{"formula": "amorphous HfO2 with 6.7 OH per nm²", "case": "surface Hf atom (bonded to 6 O, and to S of the adsorbate; 3.3 Å below the adsorbate-free surface's top heavy atom) beside intact adsorbed EtSH, coverage 0.84 per nm²", "xc": "PBEsol ΔSCF on r2SCAN+rVV10 geometries", "remark": "its lab check passed, but had no case like this; one small patch, and a learned potential made the glass; its calibration, in a metal, may not carry over; less sure for a transition metal in a compound", "E_B(Hf 4f7/2) (adsorbate-free surface E_vac = 0, calibrated to one experimental line) [eV]": 20.38}